Simulation summary

compound, symmetry, case, functional, on-site spring constant k_min of sulfur in the most compliant direction [eV/Å²], intermediate principal value of the onsite force-constant tensor Φii of the sulfur atom [eV/Å²], S self-force constant along the stiffest principal axis [eV/Å²]
rutile SnO2, P42/mnm, "S on O's site, neutral", HSE06 hybrid DFT, 4.2, 18.7, 32.4